Computed values

## inward diffusion of F at the Si-terminated CoSi2(111) surface, the most weakly bound atom of an adsorbed layer of 10.1 F atoms/nm² (5 per cell), with the others left on the surface, from its most stable site up to 2.58 Å deep to that 2.58 to 5.16 Å deep
RPBE + harmonic transition-state theory on rescaled rev-vdW-DF2 geometries and vibrations results
remark: not checked against measurements; the thin clean slab is slightly more stable with its upper planes slid; a whole plane shifted sideways, so it may depend on the slab's size; metastable, as a structure with a displaced host atom lies lower
log₁₀(k/s⁻¹) at 200 °C: 7.4
log₁₀(k/s⁻¹) at 300 °C: 8.3
log₁₀(k/s⁻¹) at 400 °C: 9.0

## α-cristobalite SiO2(101) with 4.9 single silanols per nm², C atom (in a molecule with no bond to the surface; bonded to 2 H, N and C; one of 2 alike) of intact adsorbed trimethyl(pyrrolidino)silane, coverage 0.61 per nm²
r2SCAN ΔSCF on r2SCAN+rVV10 geometries results
remark: not checked against measurements
core-level C 1s binding-energy shift (relative to C bonded to 2 H, N and C in gaseous SiMe3(NC4H8)): 0.20 eV
initial-state part of the C 1s shift (relative to C bonded to 2 H, N and C in gaseous SiMe3(NC4H8)): 0.87 eV
final-state (screening) part of the C 1s shift (relative to C bonded to 2 H, N and C in gaseous SiMe3(NC4H8)): -0.67 eV

## sinoite (disilicon dinitride oxide), O_N-Hᵢ associate, charge -1, spin 1/2, about C1 symmetry, nucleus: Si with 1 H at 1.47 Å, 1 O at 1.66 Å, 2 N at 1.80 to 1.81 Å and 1 Si at 2.48 Å, 2.48 Å from the atom with the most spin
DD-PBE0 on HSE06 geometries results
remark: this charge is never the stable one
∫(ρ↑ − ρ↓) dV over the atom's Voronoi cell: 0.163 electrons

## Ta₂O₅ (amorphous), one H2O molecule, TS geometry at one supercell's bottleneck, ringed by 6 Ta and 6 O atoms and centred 0.98 Å from the nearest atom of the empty host, with a closest H–O contact of 1.75 Å
r2SCAN+rVV10 results
remark: a learned potential made the glass; bonds of the glass change; for the intact gas, which may also react with the glass; a lower path may be missing; the top is approximate, as no saddle converged
highest harmonic vibrational wavenumber of the guest in the rigid glass: 3690 cm⁻¹
2nd largest harmonic wavenumber of the guest species with the host immobilized: 3430 cm⁻¹
3rd highest harmonic frequency of the guest (host atoms fixed): 1600 cm⁻¹
4th highest harmonic eigenfrequency of the guest with the glass immobilised: 710 cm⁻¹
5th highest harmonic eigenfrequency of the guest with the glass immobilised: 650 cm⁻¹
6th highest harmonic eigenfrequency of the guest with the glass immobilised: 470 cm⁻¹

## gaseous Rh(O2CH)3, name: tris(formato)rhodium
ωB97M-V without VV10//ωB97X-D3(BJ) results
electric dipole moment: 0.00 D

## non-crystalline In–Ga–Zn oxide with [In]:[Ga]:[Zn] = 3:1:1, Zn atom (bonded to 4 O; 3.13 Å from the defect) at interstitial H (charge +1; as a hydroxyl; nearest metals In at 2.4 Å, In at 2.5 Å, In at 2.6 Å, Ga at 3.1 Å and In at 3.1 Å)
DFT (r2SCAN) results
remark: such values missed their lab check; a learned potential made the glass
nuclear quadrupole coupling constant C_Q of ⁶⁷Zn: 21.6 MHz
η (EFG): 0.50

## SiH4 adsorbed on Si(100)-(2×1), with one OH and one H on each dimer, and every OH on the same side of the row, coverage 0.85 per nm², intact
r2SCAN+rVV10 results
remark: not checked against measurements
adsorption energy, negative when adsorption is favourable: -0.26 eV

## polar orthorhombic (Pca21) HfO2 with Ce on 6.25% of the cation sites, (111) film at +2% biaxial strain, one quasi-random Hf30Ce2O64 cell, uniform polarization reversal through the tetragonal structure
DFT (PBEsol) results
remark: not checked against measurements
barrier height for polarization switching: 48.7 meV per formula unit
reaction energy of polarization switching, E_final − E_initial, without dopant rearrangement: -2.7 meV per formula unit
½ΔP on switching, c-axis component: 46.6 μC cm⁻²